RPBE ΔSCF on r²SCAN+rVV10 geometries predicts that a surface Mo atom (bonded to 10 Mo, and to Al of the adsorbate; 0.1 Å below the adsorbate-free surface's top heavy atom) beside intact adsorbed AlCl3 on clean Mo(110) (adsorption density 0.89 nm⁻²) (remark: its lab check passed, but had no case like this; at best metastable, as a reacted form is lower) has a Mo 3d5/2 core-level binding energy relative to EF (calibrated against one experimental peak) of 227.42 eV and a Mo 3d5/2 CLS relative to the substrate component of -0.48 eV.